Calculated properties

Ra₂Pb in Fm3̄m, (110) surface plane by DFT-r2SCAN -> work function 2.31 eV
Tb3Al in P63/mmc by r²SCAN, harmonic -> lowest optical phonon at Γ (negative if imaginary) by r2SCAN 29 cm⁻¹, highest phonon at Γ without the LO shift by r2SCAN 244 cm⁻¹, lowest phonon among the waves that double the cell (negative if imaginary) by r2SCAN 23 cm⁻¹, most imaginary phonon (negative, or 0 if there is none) by r2SCAN 0 cm⁻¹, top of the phonon spectrum by r2SCAN 244 cm⁻¹, mean phonon frequency by r2SCAN 112 cm⁻¹
Ti₃SnO₇ in P2₁/m, (110) surface plane by DFT-r2SCAN -> ionization energy 5.91 eV
SbAsTe₃ in R3m by r²SCAN+rVV10 -> shear modulus 21 GPa, Young's modulus 52 GPa
Pb₄Cu₂Se₃S₂ in C2/m by r²SCAN with the gap of HSE06, with independent particles -> film's extinction coefficient k at 365 nm 2.41, film's refractive index n at 365 nm 4.43
CaOs₃B₂ in P6/mmm by DFT-r2SCAN -> bulk modulus 251 GPa
BeAlSiO₃N in P2₁/m by DFT-PBEsol -> magnetic moment 0.00 μB per atom
NaBa₄Be₂Zr₂B₆O₁₈Cl₃ in P4₂nm by DFT-r2SCAN -> largest longitudinal piezoelectric stress coefficient 1.31 C/m², largest longitudinal piezoelectric strain coefficient 25.5 pC/N, largest longitudinal piezoelectric voltage coefficient 224.3 mV m/N, largest piezoelectric shear coefficient 27.2 pC/N, hydrostatic piezoelectric coefficient 9.5 pC/N, largest coupling of a longitudinal thickness vibration 23.0 %
BAsO3 in Cc by G0W0 from r²SCAN (with r²SCAN's spin-orbit coupling added) -> theoretical least direct gap by G0W0 with spin-orbit coupling 7.91 eV, theoretical excess of the least direct gap over the band gap by G0W0 with spin-orbit coupling 0.44 eV
ordered Ge₀.₅Si₀.₅O₂ in I4̄ by G0W0 from r²SCAN, with spin-orbit coupling where it matters, at 300 K -> density-of-states mass of the holes by G0W0 15.97 mₑ
LiGeBS₄ in I4̄ by DFT-r2SCAN -> magnetic moment 0.00 μB per atom
Fe₃Ge₂O₈ in C2/m, temperature: 300 by Boltzmann equation in r²SCAN+U (remark: without scattering by spins) -> mean lattice thermal conductivity at 300 K by the Boltzmann equation in r2SCAN+U 8.25 W/(m K), lattice thermal conductivity in r2SCAN+U at 300 K in the worst direction 3.95 W/(m K), ratio of the lattice thermal conductivity in r2SCAN+U at 300 K in the best direction to that in the worst 4
Ru₂ZrGe in Fm3̄m, temperature: 300 by Boltzmann equation in PET-OMAD, on a structure that the potential relaxed and DFT didn't -> share of the lattice thermal conductivity that is tunnelling between modes at 300 K by the Boltzmann equation in a learned potential 0.85 %, share of the heat-carrying phonons' scattering that is by four-phonon collisions at 300 K by the Boltzmann equation in a learned potential 11.7 %, free path beyond which half of the heat is carried at 300 K by the Boltzmann equation in a learned potential 24.6 nm, lattice thermal conductivity along a at 300 K by the Boltzmann equation in a learned potential 21.38 W/(m K), lattice thermal conductivity along b at 300 K by the Boltzmann equation in a learned potential 21.38 W/(m K), lattice thermal conductivity along c at 300 K by the Boltzmann equation in a learned potential 21.38 W/(m K)
fluorite TiO₂ in Fm3̄m by DFT-r2SCAN -> magnetic moment 0.00 μB per atom
Ti₃NbW₂C₆ in C2/m by DFT-PBEsol -> density 9.22 g/cm³, energy above competing phases 64 meV/atom, states at Fermi level 0.36 per eV per atom
BaHfTe₃ in Pnma by r²SCAN+rVV10 -> shear modulus 22 GPa, Young's modulus 56 GPa
Sc₂CuZn in Fm3̄m, (111) surface plane by r²SCAN+rVV10 -> work function 3.19 eV
NaCoGeO₄ in P2/m by DFT-r2SCAN -> formation energy -1.72 eV per atom
Sc₂GaSi in Amm2, spin-orbit: if heavy by phonons alone in r²SCAN, at 300 K -> phonon-limited resistivity at 300 K in r2SCAN, with any correction for spin-orbit coupling 25.82 μΩ cm, mean free path of electrons at 300 K in r2SCAN, with any correction for spin-orbit coupling 6.4 nm
ordered SiTe₀.₅S₁.₅ in C2, (011) surface plane by r²SCAN+rVV10 (remark: may be polar) -> surface energy 0.72 J/m²
diaspore (AlO(OH)) in Pnma by DFT-HSE06 -> theoretical band gap 7.63 eV
Bi₂ZrO₄F₂ in Aea2 by DFT-HSE06 -> theoretical band gap 4.13 eV
Ba₂InUS₆ in P2₁/c by DFT-r2SCAN -> bulk modulus 65 GPa
Be2Si5N8 in P-42m, (211) surface by DFT-r2SCAN (remark: may be polar) -> surface energy 3.10 J/m²